L12 VIr3, P = 3 GPa
functional: DFT (r2SCAN)
density of states within about 0.2 eV of the Fermi level: 0.476 states/eV per atom
mean Fermi velocity: 5.262 10⁵ m/s

La2ScGa2 (Immm)
functional: DFT (r2SCAN)
density of states within about 0.2 eV of the Fermi level: 0.919 states/eV per atom
Drude plasma energy (mean over directions): 3.109 eV
resistivity times mean free path, ρλ (mean over directions): 18.49 10⁻¹⁶ Ω m²

Au4Si (Im-3m)
functional: MN12-L
density of states within about 0.2 eV of the Fermi level: 0.283 states/eV per atom

titanium diantimonide (TiSb2) (P4/nmm)
functional: MS1
density of states within about 0.2 eV of the Fermi level: 0.482 states/eV per atom

HfZrMoTe6 (P3m1)
functional: HSE12+SOC
remark: doubtful: the run may have ended in a false, metastable or unconverged electronic or spin state
density of states within about 0.2 eV of the Fermi level: 0.157 states/eV per atom

CaLa2Te3 (P-3m1), under +1.8% shear between [0001] and [1-100]
functional: DFT (r2SCAN)
density of states within about 0.2 eV of the Fermi level: 0.452 states/eV per atom
energy relative to the unstrained cell: 1.408 meV/atom
shear stress: 0.746 GPa

BaCuZn2 (R3m)
functional: PBEsol+SOC
density of states within about 0.2 eV of the Fermi level: 0.598 states/eV per atom
mean Fermi velocity: 5.264 10⁵ m/s

SrNiSi (P4/nmm)
functional: DFT (PBEsol)
density of states within about 0.2 eV of the Fermi level: 0.623 states/eV per atom
shear modulus (Hill average): 23.44 GPa
Young's modulus (Hill average): 56.02 GPa
elastic constant C11: 103.5 GPa
elastic constant C12: 3.46 GPa
elastic constant C13: 18.34 GPa

TaWSe3Te (P3m1), under +3% shear between [0001] and [1-100]
functional: r²SCAN+D3(BJ)
density of states within about 0.2 eV of the Fermi level: 0.489 states/eV per atom
energy relative to the unstrained cell: 0.754 meV/atom
shear stress: 0.324 GPa

Hg4CdS3Se2 (I4mm)
functional: optB88-vdW
density of states within about 0.2 eV of the Fermi level: 0.438 states/eV per atom

AlCu (P6/mmm), +2.4% uniaxial deformation along [1-100], cell otherwise fixed
functional: HSEsol
density of states within about 0.2 eV of the Fermi level: 0.250 states/eV per atom
uniaxial stress, positive in tension: 3.885 GPa

HfPt2Si2 (I4/mmm)
functional: DFT (LDA)
density of states within about 0.2 eV of the Fermi level: 0.622 states/eV per atom

RuTiAl (I4mm)
functional: HSE12
density of states within about 0.2 eV of the Fermi level: 0.147 states/eV per atom
spin polarisation near the Fermi level: 99.65 %
largest spin moment on one atom: 0.718 μB

Ti2Sn (I4/mmm), on the lattice of Hf2Sn
functional: DFT (PBEsol)
density of states within about 0.2 eV of the Fermi level: 1.317 states/eV per atom
mean Fermi velocity: 1.726 10⁵ m/s

MnSnAl (P42/mmc), fixed MnGaAl cell
functional: hybrid DFT (HSE06)
density of states within about 0.2 eV of the Fermi level: 0.316 states/eV per atom
spin polarisation near the Fermi level: -1.82 %
largest spin moment on one atom: 3.193 μB

Pb4CGe3 (P3m1)
functional: r²SCAN+rVV10
density of states within about 0.2 eV of the Fermi level: 0.272 states/eV per atom

ScPtCuIn (F-43m), fixed ScPtPdIn cell
functional: BEEF-vdW
density of states within about 0.2 eV of the Fermi level: 0.573 states/eV per atom
mean Fermi velocity: 5.388 10⁵ m/s

Hf5Al (Cmmm)
functional: DFT (r2SCAN)
density of states within about 0.2 eV of the Fermi level: 0.957 states/eV per atom

V2Nb3N5 (P-6m2), fixed Ta2Nb3N5 cell
functional: WC
density of states within about 0.2 eV of the Fermi level: 0.161 states/eV per atom

WCo2 (Immm)
functional: WC
density of states within about 0.2 eV of the Fermi level: 1.290 states/eV per atom
mean Fermi velocity: 2.543 10⁵ m/s
spin polarisation near the Fermi level: -27.27 %
largest spin moment on one atom: 0.439 μB

Co4ZrTaSi4 (Cmmm), (001)-plane biaxial strain: -1.6%
functional: r²SCAN+SOC
density of states within about 0.2 eV of the Fermi level: 0.406 states/eV per atom
energy relative to the unstrained cell: 10.07 meV/atom
mean in-plane stress, positive in tension: -8.010 GPa

Mg5Au (P4/mmm), fixed Mg5Ni cell
functional: DFT (r2SCAN)
density of states within about 0.2 eV of the Fermi level: 0.343 states/eV per atom
Drude plasma energy (mean over directions): 7.533 eV
Drude plasma energy (in the basal plane): 7.650 eV
Drude plasma energy (along c): 7.292 eV
resistivity times mean free path, ρλ (mean over directions): 10.36 10⁻¹⁶ Ω m²
resistivity times mean free path, ρλ (in the basal plane): 9.941 10⁻¹⁶ Ω m²

HfAgCu (P4/nmm)
functional: TM
density of states within about 0.2 eV of the Fermi level: 0.526 states/eV per atom

LaAgAl6 (P4/mmm), fixed SrAgAl6 cell
functional: HISS+SOC
density of states within about 0.2 eV of the Fermi level: 0.206 states/eV per atom